DFT results

PET-OMat-S (machine-learned potential) predicts that CoPtB2 [C2/m] has a Hill shear modulus of 44.44 GPa, a Hill-averaged Young's modulus of 126.1 GPa, a Γ-point frequency of the computational cell's topmost phonon branch of 755.6 1/cm, a Poisson's ratio (Voigt–Reuss–Hill average) of 0.419, a vL (polycrystal) of 5.118 km s⁻¹ and an aggregate shear-wave velocity VS of 1.915 km s⁻¹.
r2SCAN predicts that the (1 0 0) Sn2SiGe3 surface [I-4m2] (6.3 Å film, hydrogen-capped) has an electron affinity of 3.5 eV.
PBEsol predicts that the (11-20) CsNaCd2Sb2 surface [P-3m1] (7.3 Å film) has an electron work function of 3.6 eV.
PBEsol predicts that a (110) surface slab of Hf2MnRh (about 9 Å thick) has an electron work function of 4.3 eV.
optPBE-vdW gives Hf2Co3Ge [P63/mmc] a calculated band gap of 0.0 eV.
r2SCAN-L predicts that Y2RhSi2 [C2/m] has a density of electronic states g(E) within roughly 0.4 eV on either side of the Fermi level of 0.625 states/eV per atom.
PBEsol gives the (10-10) Pb2SnS2Se surface [P-3m1] (10.9 Å film) a surface energy γ of 0.4 J m-2.
r2SCAN+rVV10 gives Sb substituting for Se (site 4 of 4) in Zr3S2Se4 [P3m1] (1 in 16) a substitution energy of 2.7 eV.
r2SCAN gives PtPdNi2 [R-3m] a formation energy from the elements of 0.1 eV per atom.
r2SCAN predicts that the (100) surface of CsCdAs [P4/nmm] (6.9 Å film) has an electron affinity of 2.5 eV.
TASK predicts that the (0 1 0) Mg2Cd2S3Se surface [Cm] (4.1 Å film) has a calculated direct band gap of 4.368 eV.
optB88-vdW predicts that the (1 0 1) BaRuP surface [P4/nmm] (3.7 Å film) (remark: doubtful: it includes the strain energy of another functional's geometry) has a surface energy γ of 1.0 J m-2.
r2SCAN gives Mg2Zn8Se2Te3S5 [Pm] a calculated band gap of 1.6 eV.
r2SCAN predicts that a cobalt atom occupying a platinum lattice site (Co_Pt) in 1T-platinum disulphide [P-3m1] (16.7% Co) (remark: doubtful) has a total magnetic moment per cell of 0.188 μ_B and a maximum spin magnetic moment on a single atom of 0.018 μ_B.
SevenNet-0 (machine-learned potential) gives the (100) surface of Hg2SeTe [Pmn21] (13.4 Å film) a surface energy γ of 0.0 J m-2.
r2SCAN gives Ta3NbIr5 [Imm2] an average volume per atom of 16 Å^3/atom.
WC predicts that the (11-20) AlNbC2 surface [R-3m] (6.2 Å film) (remark: doubtful: it includes the strain energy of another functional's geometry) has a surface energy γ of 2.9 J m-2.
LDA predicts that the (11-20) YGaGe surface [P3m1] (4.1 Å film) has an electron work function of 4.4 eV.
MACE-MPA-0 (machine-learned potential) predicts that WMoCrC3 [P3m1] has an elastic constant C44 of 116.4 GPa, a Poisson's ratio (Voigt–Reuss–Hill average) of 0.304, a vL (polycrystal) of 7.274 km s⁻¹, an aggregate shear-wave velocity VS of 3.860 km s⁻¹ and a Debye temperature ΘD from the average sound velocity of 601.2 K.
PBEsol predicts that LiHTe [Pmc21] has a formation energy from the elements of -0.4 eV per atom.
r2SCAN gives the (1 1 0) Mg4ZnIn5 surface [P4/mmm] (6.7 Å film) an electron work function of 4.0 eV.
HSE06 gives a neutral aluminum-on-calcium antisite defect (Al_Ca) (13-fold site) in Ca3Ga4Al2 [C2/m] (27-atom cell) a density of electronic states g(E) within roughly 0.4 eV on either side of the Fermi level of 0.324 states/eV per atom.
SevenNet-0 (machine-learned potential) predicts that BaH2TeO2F4 [Pmn21] has a formation energy from the elements of -2.2 eV per atom.
r2SCAN+rVV10 predicts that a neutral Ag vacancy (8-fold site) in Ca2Ag3Ga4Al [P-4m2] (30-atom cell) has a density of electronic states g(E) within roughly 0.4 eV on either side of the Fermi level of 0.426 states/eV per atom.